compound	space group	case	method	change in total cell magnetisation on addition of one phosphorus atom [μ_B]
FeCaO2	No. 113	phosphorus at an interstitial site (P_i)	r²SCAN+U	1
BeZnGe2N4	No. 82	phosphorus at an interstitial site (P_i)	r2SCAN	1
Zr2BN	Cmcm	interstitial P	r2SCAN	0.00
Nb2Ti3B6	No. 65	phosphorus at an interstitial site (P_i)	r2SCAN	0.00